DFT results

We ran DFT-HSE06 on Hf-site Zn near the a-HfO2/a-InGaZn4O7 interface (8-coordinated site (all O) in amorphous HfO2, 1.9 Å away from interface 2) (remark: one site in one model; includes a wider rearrangement of the stack; involves a charge at which the stack's own anions bond to each other; not converged with the cell's size; this method missed its lab check) and found that its Fermi level above the amorphous InGaZn4O7 VBM at which charge states 0 and -2 have equal formation energy is 1.90 eV, its E_c − E(0/-2), amorphous InGaZn4O7 is 0.57 eV, its Fermi level above the amorphous HfO2 VBM at which charge states 0 and -2 have equal formation energy is 1.86 eV and its E_c − E(0/-2), amorphous HfO2 is 3.69 eV. When interstitial indium near the interface between amorphous Al2O3 and the underlying amorphous InGaZn4O7 (d = 0.7 Å from interface 2 into a-InGaZn4O7, bonding: 5 O (q = +3), 5 O (q = +1)) is calculated with TASK (remark: one site in one model; the glass itself may hold the carrier; includes a wider rearrangement of the stack; the defect moves or rebonds away from this site; not converged with the cell's size; the same calculation in HSE06 missed its lab check), the Fermi level above the amorphous InGaZn4O7 VBM at which charge states +3 and +1 have equal formation energy is 2.15 eV.